Simulation summary

We ran DFT (r2SCAN) on a Zn atom (bonded to 4 O; 3.59 Å from the defect) at interstitial H (charge +1; as a hydroxyl; nearest metals Zn at 2.4 Å, In at 2.7 Å, Zn at 2.9 Å, Ga at 3.0 Å and Zn at 3.0 Å) in InGaZnO4 (amorphous, quench rate = 3 K/ps) (remark: such values missed their lab check; a learned potential made the glass; includes a lasting rearrangement of the glass) and found that its ⁶⁷Zn quadrupolar coupling constant C_Q is 25.8 MHz and its asymmetry parameter of the nuclear quadrupole interaction is 0.86.